Computed values

h-boron nitride (space group P6_3/mmc, hexagonal), magnesium–hydrogen complex (Mg(B)–H(i)), at the measured lattice, charge -1, spin 1/2, about Cs symmetry, nucleus: N with 1 H at 1.02 Å, 2 B at 1.44 Å and 1 Mg at 2.17 Å, 3.69 Å from the atom with the most spin by hybrid DFT (HSE06) (remark: this charge is never the stable one) → p-projected spin magnetization within the atom's PAW sphere 0.016 electrons
ordered Hf0.5Zr0.5O2 (space group Pc, monoclinic), magnesium–tantalum complex (Mg(Hf)–Ta(Hf)), polar orthorhombic phase, Hf and Zr in alternate (001) planes, charge 0, spin 1/2, about C1 symmetry, nucleus: O with 1 Hf at 2.06 Å and 2 Zr at 2.06 to 2.17 Å, 2.82 Å from the atom with the most spin by hybrid DFT (HSE06) → p-projected spin magnetization within the atom's PAW sphere 0.018 electrons
monoclinic gallium oxide, indium–magnesium complex (In(Ga)–Mg(Ga)), charge 0, spin 1/2, on the Ga site with 6 O at a mean 2.00 Å and the Ga site with 6 O at a mean 2.00 Å, about C1 symmetry, nucleus: O with 3 Ga at 1.85 to 1.93 Å, 2.75 Å from the atom with the most spin by hybrid DFT (HSE06) → p-projected spin magnetization within the atom's PAW sphere 0.029 electrons
HfSiO4 (space group I41/amd), La on Hf's site, charge +1, spin 1, about C1 symmetry, nucleus: O with 1 Si at 1.60 Å, 1 Hf at 2.12 Å and 1 La at 2.44 Å, 2.42 Å from the atom with the most spin by hybrid DFT (HSE06) (remark: the defect's images may have set the spin's place) → p-projected spin magnetization within the atom's PAW sphere 0.076 electrons
monoclinic hafnium oxide (space group P2_1/c, monoclinic), yttrium–lithium complex (Y(Hf)–Li(i)), charge +1, spin 1/2, about C1 symmetry, nucleus: O with 2 Hf at 2.10 to 2.23 Å and 1 Y at 2.28 Å, with the most spin by hybrid DFT (HSE06) (remark: a lower, rearranged state exists) → p-projected spin magnetization within the atom's PAW sphere 0.640 electrons
alpha-Al2O3 (space group R-3c), Ge on Al's site next to Hf on Al's site, charge +1, spin 1/2, about C3 symmetry, nucleus: O with 1 Ge at 1.83 Å and 3 Al at 1.88 to 2.05 Å, 1.83 Å from the atom with the most spin, mean of 3 alike by hybrid DFT (HSE06) (remark: this charge is never the stable one) → p-projected spin magnetization within the atom's PAW sphere 0.050 electrons
cubic Y2O3 (space group Ia-3), Hf on Y's site next to interstitial H, charge +1, spin 1/2, on the Y site with 6 O at a mean 2.28 Å, about C1 symmetry, nucleus: O with 4 Y at 2.26 to 2.33 Å and 1 H at 2.42 Å, 2.42 Å from the atom with the most spin by hybrid DFT (HSE06) (remark: this charge is never the stable one) → p-projected spin magnetization within the atom's PAW sphere 0.072 electrons